DFT results

With CCSD(T)//ωB97X-D3(BJ), we obtain for the gas-phase dissociation BaMe → Ba + CH3 (remark: not checked against measurements) a 0 K bond dissociation energy of 1.69 eV. With r²SCAN-D4//ωB97X-D3(BJ), we obtain for the removal of one bromine atom from an isolated YBr3 molecule to leave YBr2 (remark: not checked against measurements) a 0 K bond dissociation energy of 4.72 eV. With ωB97M-V//ωB97X-D3(BJ), we obtain for the removal of one sulfur atom from an isolated MoOS molecule to leave MoO (remark: not checked against measurements) a 0 K bond dissociation energy of 4.64 eV. With CCSD(T)//ωB97X-D3(BJ), we obtain for the gas-phase dissociation TiF2 → TiF + F (remark: not checked against measurements) a 0 K bond dissociation energy of 6.58 eV. Calculations on the gas-phase dissociation Si(vinyl) → Si + C2H3 with r²SCAN-D4//ωB97X-D3(BJ) (remark: not checked against measurements) yield a 0 K bond dissociation energy of 3.37 eV. With PBE0-D3(BJ)//ωB97X-D3(BJ), we obtain for the gas-phase dissociation SiCpH3 → SiCpH2 + H (remark: not checked against measurements) a 0 K bond dissociation energy of 3.67 eV. Calculations on the gas-phase dissociation AgCl(CNMe) → Ag(CNMe) + Cl (CNMe: methyl isocyanide) with PBE0-D3(BJ)//ωB97X-D3(BJ) (remark: not checked against measurements) yield a 0 K bond dissociation energy of 4.50 eV. Calculations on the gas-phase dissociation IrF(CO)2 → IrF(CO) + CO with PBE0-D3(BJ)//ωB97X-D3(BJ) (remark: not checked against measurements; includes a large, rough spin-orbit shift) yield a 0 K bond dissociation energy of 2.68 eV. With B2GP-PLYP-D3(BJ)//ωB97X-D3(BJ), we obtain for the gas-phase dissociation n-C5H12 → nPr + C2H5 (parent molecule: pentane) (remark: not checked against measurements) a 0 K bond dissociation energy of 3.60 eV. Calculations on the reaction RuCl(NH2)(g) → RuCl(g) + NH2(g) with PBE0-D3(BJ)//ωB97X-D3(BJ) (remark: not checked against measurements) yield a 0 K bond dissociation energy of 3.06 eV. With ωB97M-V//ωB97X-D3(BJ), we obtain for the gas-phase dissociation SiMe(SH) → Si(SH) + CH3 (remark: not checked against measurements) a 0 K bond dissociation energy of 3.15 eV. Calculations on the removal of one chlorine atom from an isolated YFCl2 molecule to leave YFCl with B2GP-PLYP-D3(BJ)//ωB97X-D3(BJ) (remark: not checked against measurements) yield a 0 K bond dissociation energy of 5.23 eV. Calculations on the gas-phase dissociation 2-C5F8 → CF3CCCF2 + CF3 (parent molecule: octafluoro-2-pentyne) with r²SCAN-D4//ωB97X-D3(BJ) (remark: not checked against measurements) yield a 0 K bond dissociation energy of 3.11 eV. Calculations on the removal of one hydrogen atom from an isolated PtH2 molecule to leave PtH with CCSD(T)//ωB97X-D3(BJ) (remark: not checked against measurements; includes a large, rough spin-orbit shift) yield a 0 K bond dissociation energy of 3.13 eV. With B2GP-PLYP-D3(BJ)//ωB97X-D3(BJ), we obtain for the gas-phase dissociation MoO2(acac) → MoO2 + acac (acac: acetylacetonato) (remark: not checked against measurements) a 0 K bond dissociation energy of 5.38 eV. Calculations on the gas-phase dissociation ZnMe(OH) → ZnMe + OH with PBE0-D3(BJ)//ωB97X-D3(BJ) (remark: not checked against measurements) yield a 0 K bond dissociation energy of 4.21 eV.